1. Z-phase TaCrN (space group P4/nmm): HSE12s bulk elastic modulus 342 GPa
2. wolframite-type ScNbO4 (space group P2/c): GGA-PBEsol bulk elastic modulus 174 GPa
3. Y6Al2N (space group Fm-3m): GGA-PBEsol bulk elastic modulus 66 GPa
4. MgRh2Al (space group Fm-3m): r2SCAN meta-GGA bulk elastic modulus 174 GPa
5. Ni2SnSb (space group P-6m2): MACE-MPA-0 (machine-learned potential) bulk elastic modulus 105 GPa
6. Li4Ge4AsP3 (space group R3m): PET-OMat-S (machine-learned potential) bulk elastic modulus 36 GPa
7. Sr2Sc (space group I4/mmm): GGA-PBEsol bulk elastic modulus 19 GPa
8. Ba2SrTl3S3Cl3 (space group Cm): rVV10 bulk elastic modulus 25 GPa
9. Cs4TlI5 (space group I4): GGA-PBEsol bulk elastic modulus 10 GPa
10. copper scandium oxide (space group C2/m): r2SCAN meta-GGA bulk elastic modulus 150 GPa
11. Zr4CN (space group Cmmm): HSE06 hybrid DFT bulk elastic modulus 182 GPa
12. CaRh3InGe (space group P-6m2): PET-MAD-S 1.6 (machine-learned potential) bulk elastic modulus 122 GPa
13. In5P3S3 (space group Pmm2): GGA-PBEsol bulk elastic modulus 37 GPa
14. Rb2InLaS4 (space group P2/m): SevenNet-l3i5 (machine-learned potential) bulk elastic modulus 38 GPa
15. Mg4CdSe5 (space group R3m): GGA-PBEsol bulk elastic modulus 49 GPa
16. Na2CdZn3AlGaSe8 (space group P1): GGA-PBEsol bulk elastic modulus 47 GPa
17. TiNi2Al9 (space group P-1): PET-OMat-S (machine-learned potential) bulk elastic modulus 103 GPa
18. RbLuTe2 (space group P63/mmc): GGA-PBEsol bulk elastic modulus 31 GPa
19. TiPdGe (space group P63/mmc): PET-OMAD-S (machine-learned potential) bulk elastic modulus 161 GPa
20. W3Ta4Mo5 (space group Imm2): HSE06 hybrid DFT bulk elastic modulus 272 GPa
21. Mg2GeSiAs4 (space group I-4): PET-OMat-S (machine-learned potential) bulk elastic modulus 54 GPa
22. Sn2HfSiO8 (space group Cmmm): PET-MAD-S 1.6+D3(BJ) (machine-learned potential) bulk elastic modulus 233 GPa
23. BaNi2Cd (space group R-3m): GGA-PBEsol bulk elastic modulus 61 GPa
24. InScGe2O7 (space group C2): SevenNet-0+D3(BJ) (machine-learned potential) (remark: doubtful: the cell is unstable against strain in DFT) bulk elastic modulus 136 GPa